Computed values

Within HSE06, Al₃InMg₂Te₈ [Pm] is found to have a CBM effective mass of 0.21 m0.
In₄NbO₁₆Ta₃ [C2] was studied in GGA-PBEsol, where its CBM effective mass equals 3.09 m0.
A sheet of 2H-SnS2 [P-3m1] (1 layer) was studied in PBEsol+D3, where its CBM effective mass equals 0.35 m0.
Within GGA-PBEsol, GaIn₃Mg₂O₈ [R3m] is found to have a CBM effective mass of 0.21 m0.
ScNbCo2Sb2 [Pmn21] was studied in SOGGA, where its CBM effective mass equals 1.34 m0.
Within r²SCAN, BeMgSe₂ [Cm] (remark: doubtful) is found to have a CBM effective mass of 0.43 m0.
Within r²SCAN, CsAlSe2 [Ama2] is found to have a CBM effective mass of 0.33 m0.
HfS₂ [Fd3̄m] was studied in GGA-PBEsol, where its CBM effective mass equals 0.26 m0.
Within sX-LDA, BeNaP [P4/nmm] is found to have a CBM effective mass of 0.46 m0.
AgAl₂In₃Se₈ [P4̄] was studied in GGA-PBEsol, where its CBM effective mass equals 0.12 m0.
BiPRh₂S₂ [P2₁] was studied in mBJ, where its CBM effective mass equals 0.42 m0.
In5P4As [I-4] was studied in r²SCAN, where its CBM effective mass equals 0.06 m0.